crystal & system & theory & remark & result \\
\hline
amorphous 4:2:3 indium-gallium-zinc oxide & O atom (bonded to 3 In and 1 Ga; 3.05 Å from the defect) at an O vacancy holding one H (charge +1; as H on metal; the missing O was bonded to 3 In; nearest metals In at 2.0 Å, In at 2.2 Å, In at 2.2 Å, Ga at 3.0 Å and Zn at 3.1 Å) & LAK on r2SCAN geometries & such values missed their lab check; a learned potential made the glass & quadrupole coupling C_Q of ¹⁷O 2.60 MHz \\
clean W(110) surface & inhibitor layer of (3-aminopropyl)triethoxysilane (bound by APTES → SiC7H18NO2* + C2H5O*), 1.48 nm² cell & RPBE//r2SCAN+rVV10 & r2SCAN+rVV10 missed its lab check on layers' densities and losses & reaction energy per added molecule (from 0 to 0.7 per nm²) -1.05 eV; reaction energy per added molecule (from 0.7 to 1.3 per nm²) 1.34 eV; reaction energy per added molecule (from 1.3 to 2 per nm²) 6.24 eV \\